r2SCAN gives LaZn2Sn2 in Cmcm an ε″ (interband, 0.5 eV) of 52, an ε″ (interband, 0.75 eV) of 40, an ε″ (interband, 1 eV) of 43, an ε″ (interband, 1.25 eV) of 41, an ε″ (interband, 1.5 eV) of 36 and an ε″ (interband, 2 eV) of 26.
r2SCAN+U gives TlNiAu$_{2}$O$_{6}$ in C2/c, monoclinic a 300 K effective density of valence-band states N$_{V}$ of 8.3e+19 cm^-3, a valence-band separation E$_{v1}$ − E$_{v2}$ within the VBM spin channel of 0.00 eV and an energy spacing ΔE between the α- and β-spin valence-band tops of 0.05 eV.
r2SCAN+rVV10 gives cesium uranium sulfide (Cs3US4) in P2/c a m*$_{h}$ (∥ [101]) of 34 m_0 and an effective mass of holes in the b direction of 47 m_0.
r2SCAN gives YRh4ZnAl2 in P4/mmm an average volume per atom of 14.8 Å3/atom.
r2SCAN+rVV10 predicts that Na$_{2}$PuSbSe$_{4}$ in P2/m, monoclinic has a formation energy from the elements of -1.24 eV/atom.
r2SCAN predicts that Sc$_{3}$Pd$_{3}$Zn$_{2}$ in P6$_{3}$/mcm, hexagonal has a N(E$_{F}$) of 0.83 per eV per atom.
r2SCAN predicts that Ba$_{4}$SrZn$_{5}$ in P4/mmm, tetragonal has a λ$_{dip}$ (reflectance) of 670 nm and a dip reflectance of 54 %.
r2SCAN+U+rVV10 gives NaCrCl$_{4}$ in C2/c, monoclinic a magnitude of the Cr quadrupole coupling constant of 4.80 MHz and a max. NQR freq. (Cr) of 2.40 MHz.
r2SCAN gives CaLaRh$_{4}$Sn$_{2}$ in P$\bar{6}$m2, hexagonal a bulk modulus of 72 GPa.
r2SCAN+rVV10 predicts that AuSn$_{6}$Se$_{3}$S$_{2}$ in C2/m, monoclinic has a worst-axis ρ$_{0λ}$ of 29.8 ×10⁻¹⁶ Ω m².
r2SCAN+rVV10 gives C$_{13}$H$_{16}$O in Cc, monoclinic an average electron effective mass of 2.70 m_0.
r2SCAN+rVV10 gives C$_{17}$H$_{12}$BrNO in P$\bar{1}$, triclinic an elastic constant C$_{45}$ of 0.1 GPa, an elastic constant C$_{46}$ of 0.0 GPa and an elastic constant C$_{56}$ of 0.5 GPa.
r2SCAN gives Hf$_{2}$ON$_{2}$ in P1, triclinic an elastic constant C$_{11}$ of 373 GPa, an elastic constant C$_{12}$ of 148 GPa, an elastic constant C$_{13}$ of 153 GPa, an elastic constant C$_{22}$ of 374 GPa, an elastic constant C$_{23}$ of 156 GPa and an elastic constant C$_{33}$ of 366 GPa.
r2SCAN predicts that SrPtAs in I4$_{1}$md, tetragonal has a V$_{zz}$(Sr) of 0.47 ×10²¹ V/m², an asymmetry parameter η of the Sr EFG tensor of 0.01, a magnitude of the Sr quadrupole coupling constant of 3.45 MHz, a max. NQR freq. (Sr) of 0.575 MHz, a V$_{zz}$(As) of -7.28 ×10²¹ V/m² and an asymmetry parameter η of the As EFG tensor of 0.30.
r2SCAN+rVV10 gives Ag$_{2}$CuSbTe$_{4}$ in I$\bar{4}$2m, tetragonal a G-modulus of 12.1 GPa, a Young's modulus of 33.6 GPa, a Poisson's ratio σ of 0.39, a crystal density of 6.16 g/cc, an incompressibility K of 49.3 GPa and a universal elastic anisotropy index of 0.77.
r2SCAN+U predicts that Rb4SrNp3O12 in Im-3m has a ⟨V$_{Bader}$⟩(Rb) of 23.0 Å^3, a ⟨V$_{Bader}$⟩(Sr) of 16.4 Å^3, a ⟨V$_{Bader}$⟩(Np) of 14.1 Å^3 and a ⟨V$_{Bader}$⟩(O) of 15.0 Å^3.
r2SCAN gives Ca$_{2}$Pt$_{4}$Ge$_{3}$Sb in P$\bar{4}$m2, tetragonal a crystal density of 10.1 g/cc.
r2SCAN gives CaLaZn$_{2}$Si$_{2}$ in P$\bar{3}$m1, trigonal a Ca-3d N(E$_{F}$) per eV per Ca atom of 0.42, a La-5d N(E$_{F}$) per eV per La atom of 1.19, a La-4f N(E$_{F}$) per eV per La atom of 0.070, a Zn-3d N(E$_{F}$) per eV per Zn atom of 0.008 and a Si-3p N(E$_{F}$) per eV per Si atom of 0.14.
r2SCAN+rVV10 predicts that C$_{10}$H$_{8}$F$_{5}$O$_{4}$Re in P$\bar{1}$, triclinic has a number of 2p electrons per oxygen atom in filled states of 4.6, an O 2p-band center vs. VBM (occupied states) of -3.54 eV, a number of 2p electrons per fluorine atom in filled states of 5.2 and a F 2p-band center vs. VBM (occupied states) of -5.88 eV.
r2SCAN shifted to the HSE06 gap predicts that BeAl$_{2}$Se$_{4}$ in I$\bar{4}$, tetragonal has an optical absorption edge at 1 μm⁻¹ (direct transitions only) of 3.79 eV, a calculated onset energy in excess of the band gap E$_{g}$ of 0.46 eV, an optical absorption edge at 10 μm⁻¹ (direct transitions only) of 4.44 eV, an α at 589 nm (direct transitions only) of 0.00 per μm and an ideal solar cell efficiency for a 0.5 μm thick absorber with direct absorption only of 0.4 %.
r2SCAN+U predicts that FeGe$_{2}$O$_{4}$ in Imma, orthorhombic has a calculated minimum direct band gap of 1.40 eV.
r2SCAN predicts that Ca$_{2}$PtGa$_{12}$ in P4/mmm, tetragonal has a volume-normalised absorption cross-section of a small spherical particle in water over 400–700 nm of 11 μm²/μm³ and a volume-normalised absorption cross-section of a small spherical particle in water over 700–1350 nm of 4.5 μm²/μm³.
r2SCAN gives Zr2V3Ru in R-3m a real relative permittivity (n² − k²) at 633 nm of -9.1 and an imaginary part of the dielectric function at 633 nm of 35.
r2SCAN predicts that LaAg5F8 in I-4m2 has an in-plane (ab) electron effective mass of 0.63 m_0 and a c-axis electron effective mass of 0.47 m_0.